[DFT (PBEsol)] Al4AsSb3 [I-42m]: elastic stiffness c33 = 85.86 GPa, elastic stiffness c44 = 39.57 GPa, Γ-point frequency of the computational cell's topmost phonon branch = 346.7 cm-1, Poisson's ratio (Voigt–Reuss–Hill average) = 0.273, empirically estimated Vickers hardness = 4.662 GPa, polycrystalline longitudinal sound velocity = 4.899 km s⁻¹
[DFT (PBEsol)] VCr8 [I4/mmm, No. 139]: elastic stiffness c33 = 521.9 GPa, elastic stiffness c44 = 97.26 GPa, Poisson's ratio (Voigt–Reuss–Hill average) = 0.298, polycrystalline longitudinal sound velocity = 7.631 km s⁻¹, isotropic aggregate V_S = 4.097 km s⁻¹, Debye characteristic temperature from elastic data = 606.7 K